At the r2SCAN+rVV10 level, the Cu2HgGeTe2Se2(001) surface (C2) (half a plane of Hg termination above Te) shows a scalar surface stress ½ Tr f (positive if tensile) of 0.3 N/m.
At the r2SCAN level, the K3La(AsO4)2(100) surface (P2_1) (K termination above O) shows a scalar surface stress ½ Tr f (positive if tensile) of 0.2 N/m.